DFT results

Task: estimate the r2SCAN+rVV10 result for EuGa2Se2S2 in Cccm.
Answer: CBM effective mass 0.42 m₀

Q: What does r2SCAN give for Rb2LiGaF6 in R-3m?
A: The CBM effective mass is 0.61 m₀.

Q: What does r2SCAN+U give for V2MgO2F6 in #5?
A: The CBM effective mass is 4.70 m₀.

Task: estimate the r2SCAN result for YBiB2O6 in #148.
Answer: CBM effective mass 1.10 m₀